Calculated properties

amorphous In-Ga-Zn oxide (In:Ga:Zn = 1:2:1), In atom (bonded to 6 O; 3.85 Å from the defect) at an O vacancy holding two H (charge 0; as two H on metals; the missing O was bonded to 3 In; nearest metals In at 2.1 Å, In at 2.1 Å, In at 2.1 Å, Ga at 3.2 Å and Zn at 3.7 Å)
functional: HSE06 on r2SCAN geometries
remark: such values missed their lab check, which had only other elements; a learned potential made the glass
¹¹⁵In quadrupolar coupling constant C_Q: -428 MHz

amorphous multicomponent oxide with In, Ga and Zn cations in a mole ratio of 2:2:1, In atom (bonded to 6 O; 3.35 Å from the defect) at interstitial H (charge -1; as a hydroxyl; nearest metals Ga at 2.3 Å, Ga at 2.8 Å, In at 2.9 Å, Zn at 2.9 Å and In at 3.3 Å)
functional: HSE06 on r2SCAN geometries
remark: such values missed their lab check, which had only other elements; a learned potential made the glass; metals trap two of the electrons, and in HSE06 such forms are almost never as stable as charge +1; includes a lasting rearrangement of the glass
¹¹⁵In quadrupolar coupling constant C_Q: 291 MHz